Simulation summary

HSE06 predicts that a slab model of the (101) surface of MoW2 (~12 Å thick ({310} of the parent cubic lattice), outermost W replaced by Ta) has a theoretical energy band gap of 0.00 eV.